{"compound": "Zn4Ba3Ge2(010) surface", "space_group": "No. 12", "system": "8.8 Å thick", "method": "HSE06", "density of states within about 0.2 eV of the Fermi level [states/eV per atom]": 0.489}
{"compound": "Ca3Ag2Zn2P4", "space_group": "P-3m1", "method": "r2SCAN", "density of states within about 0.4 eV of the Fermi level [states/eV per atom]": 0.073}
{"compound": "ordered Mg0.5Zn0.5S(110) surface", "space_group": "No. 122", "system": "7.8 Å thick", "method": "HISS", "ionization potential [eV]": 7.38}
{"compound": "TaCoAl5", "space_group": "P4/mmm", "system": "Ir substituting for Co, 1 in 4", "method": "r2SCAN", "density of states within about 0.4 eV of the Fermi level [states/eV per atom]": 0.434}
{"compound": "Cu3Pt12W", "space_group": "No. 123", "method": "PBEsol", "energy of formation [eV per atom]": -0.16}
{"compound": "KRhSe2", "space_group": "P-3m1", "method": "HSE06", "theoretical smallest direct gap [eV]": 2.116}
{"compound": "Al2PdPt2Zr3Mg(110) surface", "space_group": "No. 38", "system": "5.2 Å thick", "method": "r2SCAN+SOC", "work function [eV]": 3.71}
{"compound": "Sc5O2", "space_group": "P-1", "system": "V substituting for Sc (site 3 of 3), 1 in 20", "method": "MS-B86bl", "density of states within about 0.4 eV of the Fermi level [states/eV per atom]": 0.923}
{"compound": "Al3Ga2BN6", "space_group": "No. 146", "system": "neutral Al vacancy, 48-atom simulation cell, with respect to the elemental phases", "method": "r2SCAN", "defect formation energy [eV]": 8.93}
{"compound": "Ga7P4Sb3", "space_group": "No. 8", "system": "substitutional Si impurity at the Sb site (site 1 of 3), on 1 of 9 sublattice sites", "method": "HSE06", "theoretical gap between filled and empty levels [eV]": 0.000}
{"compound": "SnPdLu", "space_group": "No. 157", "system": "neutral Lu self-interstitial, cell size N_atoms = 27", "method": "r2SCAN", "density of states within about 0.4 eV of the Fermi level [states/eV per atom]": 0.371}
{"compound": "FeCo2Pt5Ni2", "space_group": "P4/mmm", "system": "(110) surface, 3.8 Å film", "method": "HSE06", "remark": "doubtful: it includes the strain energy of another functional's geometry", "surface energy [J/m²]": 2.00}
{"compound": "ZnCa4Sr3", "space_group": "No. 123", "method": "HSE06", "remark": "doubtful: it includes the strain energy of another functional's geometry", "energy of formation [eV per atom]": -0.01}
{"compound": "Sn3TiO8", "space_group": "No. 71", "method": "r2SCAN", "mean electron mass [electron masses]": 1.22}
{"compound": "GaIn2Ag8", "space_group": "No. 12", "method": "r2SCAN", "energy of formation [eV per atom]": -0.02}
{"compound": "Bi3Ba5", "space_group": "No. 193", "system": "substitutional K impurity at the Ba site (14-fold site), on 1 of 20 sublattice sites", "method": "r2SCAN", "density of states within about 0.4 eV of the Fermi level [states/eV per atom]": 0.360}